DFT results

[r²SCAN] HfSiO4 [I41/amd], P on Si's site next to Ti on Hf's site, charge +1, atom: Ti with 8 O at 2.01 to 2.43 Å, part of the defect: Bader charge of Ti (ground state) = 2.40 e
[r2SCAN on r2SCAN+rVV10 geometries] clean (100)-oriented TiN surface, surface Ti atom (bonded to 5 N, and to Cl of the adsorbate; 0.1 Å below the adsorbate-free surface's top heavy atom; one of 5 alike) beside the adsorbed product of the step SiCl3* → SiCl2* + Cl* (earlier: Si2Cl6 dissociates at its bond to SiCl3; SiCl3 = trichlorosilyl), coverage 0.86 per nm² (remark: the program warned about the relaxation's electronic state; the product may have lower forms): Bader charge of Ti (ground state) = 1.85 e, Bader charge of Ti (with the core hole, counting its charge) = 1.48 e, range of the initial-state Ti 2p3/2 shifts over the like atoms (highest less lowest) = 0.42 eV
[r2SCAN on r2SCAN+rVV10 geometries] clean C54 TiSi2(001) surface, surface Ti atom (bonded to 8 Si, and to Se of the adsorbate; level with the adsorbate-free surface's top heavy atom) beside intact adsorbed H2Se, coverage 0.64 per nm² (remark: the thin slab distorts; the surface is metastable, as it has a lower form; at best metastable, as a reacted form is lower): Bader charge of Ti (ground state) = 1.25 e, Bader charge of Ti (with the core hole, counting its charge) = 0.85 e
[r2SCAN on r2SCAN+rVV10 geometries] clean anatase-TiO2(101) slab, surface Ti atom (bonded to 5 O, and to N of the adsorbate; 0.7 Å below the adsorbate-free surface's top heavy atom) beside intact adsorbed HNMe2, coverage 0.86 per nm²: Bader charge of Ti (ground state) = 2.29 e, Bader charge of Ti (with the core hole, counting its charge) = 2.08 e